Calculated properties

- baddeleyite-type HfO2: PBE0@PBE theoretical electronic band gap 6.62 eV; vs experimental value: band gap 6.0 eV (monoclinic, approximate)
- Nb2CN (R-3m), (11-20) surface, 6.3 Å film: PBE work function 3.82 eV
- Co2Cu (P2/m): PBE cell volume per atom 11.3 Å^3/atom
- w-BN (P63mc), (11-20) surface, 7.7 Å film: LDA γ_surf 2.83 J/m^2